Simulation summary

hybrid DFT (HSE06) gives KLiTlF5 [No. 15] a theoretical minimum direct band gap of 5.24 eV, a theoretical band gap including spin-orbit coupling of 5.22 eV and a theoretical smallest direct gap including spin–orbit coupling (SOC) of 5.22 eV.
hybrid DFT (HSE06) predicts that KTcF6 [P312] has a theoretical minimum direct band gap of 2.09 eV.
DFT (r2SCAN) gives HfTiB4 [No. 71] a reflectivity at 450 nm of 49 %, a reflectivity at 550 nm of 53 %, a reflectivity at 633 nm of 55 % and a reflectivity at 650 nm of 55 %.
DFT (r2SCAN) gives Ca2PtGa10 [No. 139] an average Bader charge of Ca of 1.40 e, an average Bader charge of Pt of -1.41 e and an average Bader charge of Ga of -0.14 e.
r2SCAN+rVV10 predicts that Sr3AsN [No. 62] has an energy offset between the first and second valence bands of 0.00 eV.
DFT (r2SCAN) predicts that Sc6Fe2Bi [No. 71] has an avg. Bader vol. (Sc) of 15.7 Å3, an avg. Bader vol. (Fe) of 28.0 Å3 and an avg. Bader vol. (Bi) of 42.4 Å3.
DFT (r2SCAN) gives LaMoO4F [No. 14] a La-site V_zz of 9.15 ×10²¹ V/m², a η_Q(La) of 0.96, a modulus of the lanthanum nuclear quadrupole coupling e²Qq/h of 45.6 MHz, a highest NQR transition frequency for La of 8.79 MHz, a Mo-site V_zz of 4.30 ×10²¹ V/m² and a η_Q(Mo) of 0.96.
DFT (r2SCAN) gives V12RuGa3 [Pmmm] a density of states at the Fermi level of 1.12 per eV per atom.
hybrid DFT (HSE06) predicts that FrTaTeO6 [P312] has a theoretical minimum direct band gap of 3.72 eV, a theoretical band gap including spin-orbit coupling of 3.61 eV and a theoretical smallest direct gap including spin–orbit coupling (SOC) of 3.61 eV.
DFT (r2SCAN) predicts that FePd4Au3 [No. 123] has an interband imaginary permittivity ε″ at 3 eV of 12 and an interband imaginary permittivity ε″ at 5 eV of 4.9.
DFT (r2SCAN) predicts that Mo6PtGe [No. 200] has an atomic volume of 15.3 Å³ per atom.
DFT (r2SCAN) predicts that Sr2YS3 [No. 164] has an interband imaginary permittivity ε″ at 0.5 eV of 0.00, an interband imaginary permittivity ε″ at 0.75 eV of 0.34, an interband imaginary permittivity ε″ at 1 eV of 20, an interband imaginary permittivity ε″ at 1.25 eV of 6.1, an interband imaginary permittivity ε″ at 1.5 eV of 2.6 and an interband imaginary permittivity ε″ at 2 eV of 0.74.